Computed values

formula & system & functional & remark & result \\
\hline
GaSb (F-43m) with B on 3.12% of the Ga sites (5.5×10²⁰ cm⁻³) & periodic array of neutral dopants, at the undoped r2SCAN+rVV10 lattice, no spin-orbit coupling & TASK on r2SCAN geometries & not checked against measurements & doped-to-undoped conduction band velocity ratio at the filling level for one electron per dopant, corrected for supercell band folding 0.99; spectral weight of the unfolded conduction band at the level corresponding to one electron per dopant 86 %; contribution of boron orbitals to the conduction band at the hypothetical Fermi surface for one electron per dopant 3.5 %; pre-doping CB weight on the replaced atom at E$_F$ for 1 e⁻ per dopant 1.5 % \\
BP (F-43m) with Ge replacing 1.56% of the P atoms (6.7×10²⁰ cm⁻³) & without spin-orbit coupling, periodic arrangement of neutral dopant atoms, undoped bulk r2SCAN cell dimensions & HSE06 on r2SCAN geometries & not checked against measurements & zone-folding-corrected Fermi velocity ratio v$_F$(doped)/v$_F$(undoped band) 0.94; band-unfolding weight on the Fermi surface 82 %; projection of the band onto Ge atoms at the Fermi surface 5.9 %; replaced-atom character of the undoped band at the Fermi surface 0.9 % \\
heavily Ge-doped diamond (Fd-3m, doping concentration 5.5 × 10²¹ cm⁻³, 3.12% of C lattice sites) & without spin-orbit coupling, periodic arrangement of neutral dopant atoms, undoped bulk r2SCAN cell dimensions & TASK on r2SCAN geometries & not checked against measurements & doped-to-undoped conduction band velocity ratio at the filling level for one electron per dopant, corrected for supercell band folding 0.97; spectral weight of the unfolded conduction band at the level corresponding to one electron per dopant 89 %; contribution of germanium orbitals to the conduction band at the hypothetical Fermi surface for one electron per dopant 6.6 %; pre-doping CB weight on the replaced atom at E$_F$ for 1 e⁻ per dopant 3.1 % \\
HfS2 (P-3m1) with N on 1.04% of the S sites (3.1×10²⁰ cm⁻³) & bulk layered crystal, periodic array of neutral dopants, at the undoped r2SCAN+rVV10 lattice, no spin-orbit coupling & LAK on r2SCAN+rVV10 geometries & not checked against measurements & zone-folding-corrected Fermi velocity ratio v$_F$(doped)/v$_F$(undoped band) 0.96; band-unfolding weight on the Fermi surface 97 %; projection of the band onto N atoms at the Fermi surface 0.1 %; replaced-atom character of the undoped band at the Fermi surface 1.0 % \\